[r2SCAN+rVV10] monoclinic Sn₃BaS₆ (P2₁/m, no. 11): atomic volume = 24 Å^3/atom
[r2SCAN+rVV10] Ca4AsTe2Cl (P2/m): Bader volume averaged over Ca sites = 14.7 Å^3, Bader volume averaged over As sites = 43.3 Å^3, Bader volume averaged over Te sites = 47.4 Å^3, Bader volume averaged over Cl sites = 34.0 Å^3
[r2SCAN+rVV10] monoclinic C₄H₃FN₂O₂ (P2₁/c, no. 14): m_e* (DOS) = 5.9 m_0, effective density of states in the conduction band at 300 K = 3.6e+20 per cm³, energy separation to the next conduction band = 0.00 eV, effective hole mass = 13 m_0, hole DOS mass m_dh = 15 m_0, effective valence band density of states (300 K) = 1.4e+21 per cm³
[r2SCAN] rhombohedral Al₆Ga₁₂V (R-3, no. 148): L* = 88, a* value = 0.00, b* (CIELAB color) = 0.00, C* = 1
[r2SCAN+rVV10] FrSbS2 (C2/c): electron mass parallel to the b-axis = 0.48 m_0, electron mass 5° off the a-axis = 0.59 m_0, m_e* (5° from c*) = 5.8 m_0
[r2SCAN] rhombohedral CoCaSi₂ (R-3m, no. 166): local magnetic moment on Co = 0.74 μ_B
[r2SCAN] tetragonal InZn₄Pd₃La₂ (P-4m2, no. 115): average net Bader charge per La atom = 1.56 e, average net Bader charge per Pd atom = -0.99 e, average net Bader charge per Zn atom = -0.04 e, average net Bader charge per In atom = 0.01 e
[r2SCAN] tetragonal MgYLa (I4mm, no. 107): atomic volume = 32 Å^3/atom